Calculated properties

When AlGeTe3 in R-3 (temperature: 300, doping: 19) is calculated with r²SCAN with spin-orbit coupling, the conductivity effective mass m*c for 10¹⁹ cm⁻³ n-type doping at 300 K is 0.38 m_0, the peak thermoelectric power factor (PF) for electrons at 300 K with a constant relaxation time of 10 fs is 15.4 μW/(cm K²), the (S²σ)_max for electron doping along the highest-PF axis (CRTA, τ = 10 fs, T = 300 K) is 22.1 μW/(cm K²), the hole inertial (conductivity) effective mass at 300 K for p = 10¹⁹ cm⁻³ is 0.38 m_0, the p-type PF_max (300 K, τ = 10 fs) is 13.4 μW/(cm K²) and the p-type PF_max (best axis, 300 K, τ = 10 fs) is 17.5 μW/(cm K²).

We ran r²SCAN with spin-orbit coupling on Al2AgPSe2 in I-4m2 (temperature: 300, doping: 19) and found that its conductivity effective mass m*c for 10¹⁹ cm⁻³ n-type doping at 300 K is 0.31 m_0, its peak thermoelectric power factor (PF) for electrons at 300 K with a constant relaxation time of 10 fs is 2.7 μW/(cm K²), its (S²σ)_max for electron doping along the highest-PF axis (CRTA, τ = 10 fs, T = 300 K) is 4.0 μW/(cm K²), its hole inertial (conductivity) effective mass at 300 K for p = 10¹⁹ cm⁻³ is 1.20 m_0, its p-type PF_max (300 K, τ = 10 fs) is 37.3 μW/(cm K²) and its p-type PF_max (best axis, 300 K, τ = 10 fs) is 54.6 μW/(cm K²).